First-principles data

1. SrGe(BO<sub>3</sub>)<sub>2</sub> [R-3], start: r²SCAN: GW (G0W0@r²SCAN) calculated band gap 7.77 eV
2. Ca<sub>2</sub>AgInTe<sub>4</sub> [I-42m]: an optimally tuned hybrid with spin-orbit coupling calculated band gap 2.53 eV